4H-silicon carbide, pair made of a fluorine interstitial defect and a vanadium-for-silicon substitution, 4H polytype, charge +1, spin 1/2, on the quasi-cubic site of Si, about C1 symmetry, nucleus: C with 3 Si at 1.82 to 1.87 Å and 1 V at 1.99 Å, 1.99 Å from the atom with the most spin by DFT-HSE06 → smallest-magnitude principal value of the ¹³C hyperfine tensor -6.68 MHz, middle principal component of the carbon-13 HFC tensor (ordered by magnitude) -15.1 MHz, largest-magnitude principal component of the carbon-13 HFC tensor -15.9 MHz, core-polarization correction to the ¹³C Fermi-contact hyperfine coupling 1.32 MHz
cubic diamond (carbon), $\mathrm{Be_{C}}$-$\mathrm{Al_{C}}$ associate, charge +1, spin 1, about C3v symmetry, nucleus: C with 3 C at 1.51 to 1.58 Å, 1 Be at 1.66 Å and 1 Al at 2.14 Å, 3.02 Å from the atom with the most spin, mean of 3 alike by DFT-HSE06 → smallest-magnitude principal value of the ¹³C hyperfine tensor 1.66 MHz, middle principal component of the carbon-13 HFC tensor (ordered by magnitude) 1.80 MHz, largest-magnitude principal component of the carbon-13 HFC tensor 8.68 MHz, core-polarization correction to the ¹³C Fermi-contact hyperfine coupling -2.72 MHz